{"compound": "diffusion of the Al vacancy along the Σ9 (221)[1-10] symmetric tilt grain boundary in CsCl-type RuAl", "method": "PBEsol", "remark": "not checked against measurements", "migration barrier (along [1-10]) [eV]": 1.66, "migration barrier (along [11-4]) [eV]": 2.37}
{"compound": "hexagonal Ti2AlN", "space_group": "#194", "system": "vacancy-mediated migration of tungsten, substitutional on the Al site, paired with V_Al", "method": "HSE06 on r2SCAN geometries", "remark": "not checked against measurements; a hybrid on so coarse a k-mesh is unreliable in a metal; activation energies built on it missed their lab check", "migration barrier (within the (001) plane) [eV]": 1.33, "top of the highest hop in which the guest moves (above the lowest guest-vacancy pair) [eV]": 1.33}
{"compound": "cubic HfN", "space_group": "#225", "system": "diffusion of interstitial aluminum", "method": "optB86b-vdW on r2SCAN geometries", "remark": "not checked against measurements", "migration barrier (in all three dimensions) [eV]": 2.07, "solution energy at the highest saddle (against bulk Al) [eV]": 11.16, "energy of the true interstitial above the lowest form, where it takes a host atom's site [eV]": 0.25, "migration barrier as a true interstitial, never resting on a host atom's site [eV]": 1.83}
{"compound": "zircon-type HfSiO4", "system": "diffusion of interstitial hydrogen, path: the lowest for long-range travel along one line, charge +1", "method": "HSE06", "remark": "not checked against measurements", "migration barrier [eV]": 0.39, "migration volume (positive if pressure raises the barrier) [Å³]": -0.1, "slope of the migration barrier with tensile biaxial strain in the (001) plane [meV/%]": 17, "slope of the migration barrier with tensile strain under uniaxial stress along [100] (minimum over orientations) [meV/%]": 8, "slope of the migration barrier with tensile strain under uniaxial stress along [100] (maximum over orientations) [meV/%]": 9}
{"compound": "4H-SiC", "system": "diffusion of interstitial chlorine, path: the lowest for long-range travel within one plane, charge +1", "method": "PBEsol", "remark": "not checked against measurements", "migration barrier [eV]": 1.83, "migration volume (positive if pressure raises the barrier) [Å³]": 2.1, "slope of the migration barrier with tensile biaxial strain in the (001) plane [meV/%]": -313, "slope of the migration barrier with tensile strain under uniaxial stress along [100] (minimum over orientations) [meV/%]": -182, "slope of the migration barrier with tensile strain under uniaxial stress along [100] (maximum over orientations) [meV/%]": -4}
{"compound": "hexagonal TaSi2", "space_group": "#180", "system": "diffusion of interstitial nickel", "method": "optB86b-vdW on r2SCAN geometries", "remark": "not checked against measurements", "migration barrier (along [100]) [eV]": 2.27, "migration barrier (in all three dimensions) [eV]": 2.46, "solution energy at the highest saddle (against bulk Ni) [eV]": 3.30}
{"compound": "cubic CoSi2", "space_group": "#225", "system": "vacancy-mediated migration of aluminum, substitutional on the Si site, paired with V_Si", "method": "PBEsol on r2SCAN geometries", "remark": "not checked against measurements; a structure wasn't relaxed in its final electronic state; a saddle isn't fully relaxed; an upper bound; activation energies built on it missed their lab check", "migration barrier (in all three dimensions) [eV]": 1.77, "top of the highest hop in which the guest moves (above the lowest guest-vacancy pair) [eV]": 1.28}
{"compound": "V vacancy on Al/V-terminated D022 Al3V(112)", "system": "ideal bulk termination", "method": "RPBE", "remark": "the same calculation in r2SCAN missed its lab check on pure metals' adatoms; a lower path may exist; uses lower magnetic states in which it wasn't relaxed; this ideal face wouldn't be stable in equilibrium", "migration barrier (along [11-1]) [eV]": 3.91, "activation energy of diffusion, formation plus migration (along [11-1], stoichiometric crystal at 300 °C) [eV]": 4.11}